Calculated properties

With DFT (r2SCAN), we obtain for a neutral O vacancy (V<sub>O</sub>) (4-fold site) in sodium uranium oxide (NaUO<sub>4</sub>) (R-3m, No. 166) (24-atom cell) a net spin magnetic moment per cell of 2 μ_B and a maximum atom-resolved spin moment of 0.367 μ_B.

Calculations on LiAgGa2S4 (I-4) with hybrid DFT (HSE06) yield a K<sub>0</sub> of 55 GPa.

Calculations on a (001) slab of Ca<sub>3</sub>In<sub>3</sub>Sn<sub>2</sub> intermetallic (Cmcm, No. 63) (16.3 Å film) with DFT-PBEsol yield an E<sub>vac</sub> − E<sub>F</sub> of 3.94 eV.

With r2SCAN+D3(BJ), we obtain for Te substituting for I in Zr2IBr5 (Amm2) (1 in 4) a theoretical energy gap between occupied and unoccupied states of 0.000 eV.

With DFT (r2SCAN), we obtain for neutral Sn on the Se site (Sn<sub>Se</sub>) in ordered SnSe<sub>0.25</sub>Te<sub>0.75</sub> (P2/c, No. 13) (32-atom cell) (remark: doubtful: the cells may differ in a second way, such as a distortion that only some of them made, so their differences needn't come from the stated change) a greatest distance moved by any host atom of 0.183 Å.

Calculations on a Si-for-Bi substitution (Si<sub>Bi</sub>) in Bi<sub>4</sub>Ge<sub>3</sub>O<sub>12</sub> (I-43d, No. 220) (1 in 8) with OFR2 yield a net spin magnetic moment per cell of 1 μ_B and a maximum atom-resolved spin moment of 0.313 μ_B.

With GW (G0W0@r2SCAN), we obtain for a neutral Kr interstitial (Kr<sub>i</sub>) in SrMnTeO<sub>6</sub> (P312, No. 149) (27-atom cell) a theoretical largest eigenvalue gap in the neighborhood of the Fermi level of 3.728 eV and a theoretical energy gap between occupied and unoccupied states of 3.728 eV.

With MACE-MPA-0 (machine-learned potential), we obtain for Ti<sub>4</sub>AlCNO (Imm2, No. 44) an average volume per atom of 11.6 Å^3/atom.

Calculations on a Ru-for-W substitution (Ru<sub>W</sub>) (4-fold site) in lanthanum tungsten oxide (La<sub>2</sub>W<sub>3</sub>O<sub>12</sub>) (C2/c, No. 15) (1 in 6) with hybrid DFT (HSE06) yield a lattice parameter a of 7.938 Å, a cell length b of 11.93 Å, a unit-cell edge length c of 11.64 Å, an average bond length at the dopant site (4 nearest neighbors) of 1.756 Å and a relative change in mean atomic volume of -0.204 %.

With PET-OMAD-S (machine-learned potential), we obtain for the (110) surface of Zr3TiRh4 (P4/mmm) (4.4 Å film) a surface energy γ of 1.55 J/m^2.

Calculations on AgAlTeSe (I2<sub>1</sub>2<sub>1</sub>2<sub>1</sub>, No. 24) with DFT (r2SCAN) yield a theoretical band gap of 1.60 eV.

With DFT (r2SCAN), we obtain for Ag<sub>2</sub>CdGeSe<sub>2</sub>Te<sub>2</sub> (C2, No. 5) a lattice parameter a of 13.75 Å, a cell length b of 6.138 Å and a unit-cell edge length c of 6.109 Å.

Calculations on Mo substituting for Al (6-fold site) in theta-Al2O3 (C2/m) (1 in 12) with DFT (LDA) yield a net spin magnetic moment per cell of 3 μ_B.

Calculations on Al5NP4 (I-4) with RS-DDH yield a theoretical largest eigenvalue gap in the neighborhood of the Fermi level of 2.183 eV and a theoretical energy gap between occupied and unoccupied states of 2.183 eV.

Calculations on cesium cadmium vanadium chloride (CsCdVCl<sub>6</sub>) (P312, No. 149) with TASK yield a maximum atom-resolved spin moment of 2.064 μ_B.

With DFT-PBEsol, we obtain for a (100) slab of V<sub>5</sub>Al<sub>3</sub> intermetallic (I4/mmm, No. 139) (3.7 Å film) a density of electronic states g(E) within roughly 0.2 eV on either side of the Fermi level of 1.206 states/eV per atom.